Simulation summary

DFT-PBEsol predicts that S incorporated on the Te sublattice (next to 1 Bi and 5 Sn) in Sn4BiTe5 in I4/m, tetragonal (1/15 substitution) has an electronic DOS in a window of about ±0.4 eV centered on the Fermi energy of 0.366 states/eV per atom. BEEF-vdW gives a neutral vacancy on the O sublattice in Cu7BiO12 in Im-3, cubic (40 atoms/cell) an electronic DOS in a window of about ±0.4 eV centered on the Fermi energy of 0.506 states/eV per atom. DFT-r2SCAN gives a neutral vacancy on the In sublattice (next to 2 Co and 8 In) in CoIn8 in P31m, trigonal (27 atoms/cell) an electronic DOS in a window of about ±0.4 eV centered on the Fermi energy of 0.537 states/eV per atom. DFT-PBEsol predicts that a neutral H interstitial in NbTi5O12 in C2/m (36-atom cell) has an electronic DOS in a window of about ±0.4 eV centered on the Fermi energy of 0.477 states/eV per atom. DFT-HSE06 gives a neutral Ca vacancy (9-fold site) in Ca3Pt2Ge3 in P21/m (32-atom cell) an electronic DOS in a window of about ±0.4 eV centered on the Fermi energy of 0.399 states/eV per atom. DFT-r2SCAN predicts that V5MoSi2 in P-4m2, tetragonal has an electronic DOS in a window of about ±0.4 eV centered on the Fermi energy of 1.021 states/eV per atom. optB86b-vdW gives Ca2PtAuN in P4/mmm, tetragonal an electronic DOS in a window of about ±0.4 eV centered on the Fermi energy of 0.437 states/eV per atom. DFT-r2SCAN predicts that Ni3Co2Pt in Pm, monoclinic has an electronic DOS in a window of about ±0.4 eV centered on the Fermi energy of 0.972 states/eV per atom, a spin polarization around the Fermi energy of -69.85 %, a largest single-site spin moment (m_max) of 2.050 μB and a NiPt–NiCo mixing energy (P2/m endmembers as reference) of 10.84 meV/atom. rev-vdW-DF2 predicts that Al incorporated on the In sublattice in SrNi4In2 in I4/mcm, tetragonal (1/8 substitution) has an electronic DOS in a window of about ±0.4 eV centered on the Fermi energy of 0.837 states/eV per atom. DFT-HSE06 gives a neutral vacancy on the Si sublattice (site 1 of 3) in Ta2TiSi3C6 in P3m1, trigonal (36 atoms/cell) an electronic DOS in a window of about ±0.4 eV centered on the Fermi energy of 0.317 states/eV per atom. r²SCAN+rVV10 predicts that Nb4Pd7Pt5 in Cm, monoclinic has an electronic DOS in a window of about ±0.4 eV centered on the Fermi energy of 0.511 states/eV per atom. DFT-PBEsol gives a neutral Ga-on-Au antisite (8-fold site) in Au8Ga2Sb in P-1 (33-atom cell) an electronic DOS in a window of about ±0.4 eV centered on the Fermi energy of 0.297 states/eV per atom. r²SCAN+rVV10 gives In substituting for Ga (9-fold site) in MnGa5 in I4/mcm (1 in 20) an electronic DOS in a window of about ±0.4 eV centered on the Fermi energy of 0.438 states/eV per atom, a spin polarization around the Fermi energy of -45.71 %, a total spin moment per cell of 10.79 μB and a largest single-site spin moment (m_max) of 2.914 μB. DFT-r2SCAN predicts that ordered YP0.75Sb0.25 in Cmmm, orthorhombic has an electronic DOS in a window of about ±0.4 eV centered on the Fermi energy of 0.105 states/eV per atom. DFT-PBEsol gives W incorporated on the Ti sublattice in TiIrSi in P31m, trigonal (1/9 substitution) an electronic DOS in a window of about ±0.4 eV centered on the Fermi energy of 0.630 states/eV per atom. DFT-r2SCAN predicts that LaSc3Zn4 in P4/mmm, tetragonal has an electronic DOS in a window of about ±0.4 eV centered on the Fermi energy of 0.833 states/eV per atom. LDA (VWN) gives neutral Mg on the Al site in Mg3AlB8 in P6/mmm, hexagonal (48 atoms/cell) an electronic DOS in a window of about ±0.4 eV centered on the Fermi energy of 0.204 states/eV per atom. optPBE-vdW gives Pb incorporated on the Al sublattice (next to 6 Al, 2 Fe and 4 La) in LaFeAl4 in Pmma, orthorhombic (1/16 substitution) an electronic DOS in a window of about ±0.4 eV centered on the Fermi energy of 0.516 states/eV per atom. optB88-vdW gives Th3P4-type La3Se4 an electronic DOS in a window of about ±0.4 eV centered on the Fermi energy of 0.792 states/eV per atom. TM gives Bi incorporated on the Si sublattice in Ir3Si in I4/mcm, tetragonal (1/8 substitution) an electronic DOS in a window of about ±0.4 eV centered on the Fermi energy of 0.568 states/eV per atom. r²SCAN+SOC predicts that a neutral Pd-on-Zn antisite (14-fold site) in Pd4Zn2GaSn in P4/mmm (32-atom cell) (remark: doubtful: the average over energy may be far from the value at the Fermi level itself, and can even change the other way) has an electronic DOS in a window of about ±0.4 eV centered on the Fermi energy of 0.345 states/eV per atom. HSEsol predicts that Ni8Ga2Sb in C2/m, monoclinic has an electronic DOS in a window of about ±0.4 eV centered on the Fermi energy of 0.495 states/eV per atom. DFT-PBEsol gives LaPt4Pd in P-6m2, hexagonal an electronic DOS in a window of about ±0.4 eV centered on the Fermi energy of 0.660 states/eV per atom. r²SCAN+SOC gives Cr incorporated on the Mg sublattice in AlB2-type magnesium diboride in P6/mmm, hexagonal (1/8 substitution) an electronic DOS in a window of about ±0.4 eV centered on the Fermi energy of 0.200 states/eV per atom, a total spin moment per cell of 2.829 μB, a largest single-site spin moment (m_max) of 2.707 μB and a largest magnitude of the atomic orbital moment μ_L of 0.010 μB. DFT-PBEsol predicts that In incorporated on the Zn sublattice in BaLaAu2Zn2 in P-3m1, trigonal (1/8 substitution) has an electronic DOS in a window of about ±0.4 eV centered on the Fermi energy of 0.711 states/eV per atom. DFT-r2SCAN gives neutral Pd on the Pt site in MgZrPtPd in F-43m, cubic (32 atoms/cell) an electronic DOS in a window of about ±0.4 eV centered on the Fermi energy of 0.570 states/eV per atom. r²SCAN+D3(BJ)-ATM gives As incorporated on the Se sublattice in HfSeTe in C2/m, monoclinic (1/12 substitution) an electronic DOS in a window of about ±0.4 eV centered on the Fermi energy of 0.162 states/eV per atom. DFT-HSE06 predicts that Re incorporated on the Mo sublattice in Mo2Ga2C in P63/mmc, hexagonal (1/16 substitution) has an electronic DOS in a window of about ±0.4 eV centered on the Fermi energy of 0.285 states/eV per atom. DFT-r2SCAN predicts that La4Se3S in Pm-3m has an electronic DOS in a window of about ±0.4 eV centered on the Fermi energy of 0.540 states/eV per atom, a largest normal-mode wavenumber at the simulation cell's Brillouin-zone center of 209.9 cm-1 and a LaS–LaSe mixing energy (Fm-3m endmembers as reference) of 14.05 meV/atom. mBEEF gives Mo incorporated on the Zr sublattice (site 1 of 2) in HfZr2TiN4 in P4mm, tetragonal (1/8 substitution) an electronic DOS in a window of about ±0.4 eV centered on the Fermi energy of 0.360 states/eV per atom. DFT-PBEsol predicts that neutral Pd on the Nb site in NbCr2Pd9 in P4/mmm, tetragonal (48 atoms/cell) has an electronic DOS in a window of about ±0.4 eV centered on the Fermi energy of 1.001 states/eV per atom, a spin polarization around the Fermi energy of 45.41 %, a total spin moment per cell of 22.17 μB and a largest single-site spin moment (m_max) of 2.978 μB. HSEsol predicts that neutral O in an interstitial position in NiCu5In2 in P4/mmm, tetragonal (32 atoms/cell) has an electronic DOS in a window of about ±0.4 eV centered on the Fermi energy of 0.260 states/eV per atom.